Simulation summary

Formula  Symmetry  System  Theory  Remark  Result
LuScNiO4  I4mm, no. 107  -  LAK  -  density of states within about 0.2 eV of the Fermi energy 0.087 states/eV per atom; spin polarization P close to the Fermi level 6.59 %; highest spin magnetic moment among all atomic sites 1.598 Bohr magnetons
La2FeCoSi2  P-4m2, no. 115  (001) plane strained biaxially by -0.75%  PBE  doubtful: the average over energy may be far from the value at the Fermi level itself, and can even change the other way  density of states within about 0.2 eV of the Fermi energy 0.488 states/eV per atom